Simulation summary

rutile tin(IV) oxide [P4_2/mnm], N–N complex (N_O–N_O), charge -1, spin 1/2, about Cs symmetry, nucleus: Sn with 1 N at 2.01 Å and 5 O at 2.09 to 2.10 Å, 3.57 Å from the atom with the most spin by HSE06 (remark: the isotropic part lacks core polarization) → principal ¹¹⁹Sn hyperfine value (smallest in size) 21.7 MHz, principal ¹¹⁹Sn hyperfine value (middle in size) 22.7 MHz, principal ¹¹⁹Sn hyperfine value (largest in size) 24.1 MHz